crystal  symmetry  case  functional  result
Sb$_8$Se$_3$S$_9$ (01$\bar{1}$)  P$\bar{1}$, #2  outermost layer 2 S, subsurface Se  r2SCAN+rVV10  filled surface states above valence top 0.12 eV; tensile surface stress averaged over directions 0.2 N/m
Cs3CoBr5  I4/mcm  (100) surface, ending in Cs over 2 Br  r2SCAN+U+rVV10  filled surface states above valence top 0.15 eV; tensile surface stress averaged over directions 0.2 N/m
LiSrBO3  P21/c  (100) surface, ending in O over Li  r²SCAN  filled surface states above valence top 0.41 eV; empty surface states below conduction bottom 0.41 eV; tensile surface stress averaged over directions -0.4 N/m
SrCaSn (101)  Pnma, #62  outermost layer SrSn, subsurface Sr  r²SCAN  filled surface states above valence top 0.11 eV; tensile surface stress averaged over directions 0.0 N/m
spinel Cu2GeO4  I41/amd  (112) surface, ending in half a plane of O over half a plane of Cu, half a plane of O and O  r²SCAN  filled surface states above valence top 0.19 eV; empty surface states below conduction bottom 0.90 eV; tensile surface stress averaged over directions -0.3 N/m
FeP$_3$O$_{11}$ (11$\bar{1}$)  C2/c, #15  outermost layer O, subsurface half a layer of O, O, P, half a layer of O, O, O and P  r2SCAN+U  filled surface states above valence top 0.98 eV; empty surface states below conduction bottom 0.11 eV; tensile surface stress averaged over directions 0.3 N/m
In$_4$(P$_2$S$_6$)$_3$ (10$\bar{1}$)  P2$_1$/c, #14  outermost layer S (out of In$_2$P$_2$S$_6$), subsurface PS$_3$ (out of InP$_2$S$_6$), InPS$_3$ (out of InP$_2$S$_6$), In$_2$P$_2$S$_5$ (out of In$_2$P$_2$S$_6$) and InP$_2$S$_6$  r2SCAN+rVV10  filled surface states above valence top 0.12 eV; tensile surface stress averaged over directions 0.0 N/m
titanite-type CaAlTaO$_5$ (11$\bar{2}$)  -  outermost layer O, subsurface O and CaAlO  r²SCAN  filled surface states above valence top 0.33 eV; tensile surface stress averaged over directions 1.0 N/m
LaCuOTe (102)  P4/nmm, #129  outermost layer CuO, subsurface Te  r²SCAN  filled surface states above valence top 0.34 eV; tensile surface stress averaged over directions 1.1 N/m
FeS$_6$F$_2$ (012)  P$\bar{1}$, #2  outermost layer S, subsurface F  r2SCAN+rVV10  filled surface states above valence top 0.19 eV; tensile surface stress averaged over directions 0.0 N/m
Mg3N2  Ia-3  (201) surface, ending in half a plane of Mg over Mg (out of Mg2N), N, MgN (out of Mg2N), half a plane of Mg and Mg  r²SCAN  filled surface states above valence top 0.29 eV; empty surface states below conduction bottom 0.75 eV; tensile surface stress averaged over directions -0.6 N/m
Cs2HgO2  I4/mmm  (110) surface, ending in Cs2HgO2 over Cs2HgO2  r2SCAN+rVV10  filled surface states above valence top 0.20 eV; tensile surface stress averaged over directions 0.4 N/m
Ag$_2$CdGeS$_4$ (100)  Pna2$_1$, #33  outermost layer AgCdS$_2$, subsurface GeS  r²SCAN  filled surface states above valence top 0.12 eV; tensile surface stress averaged over directions 0.3 N/m
CaB3O5(OH)  Pna21  (110) surface, ending in H over O and H  r²SCAN  filled surface states above valence top 1.26 eV; empty surface states below conduction bottom 0.36 eV; tensile surface stress averaged over directions -0.2 N/m
CaSe$_2$O$_5$ (011)  Pbca, #61  outermost layer half a layer of O, subsurface half a layer of O and Se  r²SCAN  filled surface states above valence top 0.43 eV; empty surface states below conduction bottom 0.41 eV; tensile surface stress averaged over directions 0.2 N/m
ZrVO$_4$ (010)  P2/c, #13  outermost layer 2 O, subsurface Zr  r2SCAN+U  filled surface states above valence top 0.22 eV; tensile surface stress averaged over directions 1.5 N/m